Simulation summary

At the transition-state theory on r2SCAN+rVV10 level, methoxo(methyl)bis(methylcyclopentadienyl)hafnium adsorbed on a full inhibitor layer of butanal (bound by butanal → C4H7O* + ½ H2; 3.8 per nm²) on bare Ru(0001) slab (1.57 nm² supercell, gas pressure 10 Pa) (remark: not checked against measurements; with estimated vibrations) shows a log10 of the equilibrium site occupancy (fraction of sites) by the intact molecule at 250 °C, neglecting reactions of -7.6. At the DD-PBE0 level, a N$_2$ molecule at an interstitial site in amorphous InGaZnO with an In:Ga:Zn ratio of 5:1:6 (at a site beside a void where it rests at charge 0 as an N2 molecule, with N bonded to Zn at 2.13 Å, and N bonded to In at 2.56 Å, Fermi level at the conduction band minimum, against N2 gas) (remark: a learned potential made the glass; not checked against measurements; without dispersion; one site in one model) shows a defect formation energy, q = 0 of 1.39 eV. At the DD-r2SCAN level, Os$_{\mathrm{Si}}$ in beta-Si$_3$N$_4$ (total magnetization (μB): 2 for q = +2, 1 for q = +1) (remark: the spin is unsure; such values missed their lab check) shows a vertical photoluminescence energy for electron capture at charge +2 of 5.72 eV, a vertical excitation energy from the defect level to the CBM, initial charge state +1 of 6.88 eV, an E$_{em}$ for hole capture at q = +1 (vertical, if radiative) of 0.07 eV and a vertical photoionisation energy for hole release from charge state +2 of 1.23 eV. According to transition-state theory on rev-vdW-DF2//r2SCAN+rVV10, the reaction Ru(tmm)(CO)3 → Ru(tmm)(CO)2* + CO* (Ru(tmm)(CO)3 = tricarbonyl(trimethylenemethane)ruthenium) at a full inhibitor layer of CF3COOH (bound by CF3COOH → C2O2F3* + ½ H2; 5.6 per nm²) on bare (100) face of TiN (1.78 nm² supercell, gas pressure 10 Pa) (remark: not checked against measurements; from a constrained structure, not a true saddle; with estimated vibrations) has a log10 of the reactive uptake coefficient at 250 °C of -63.9.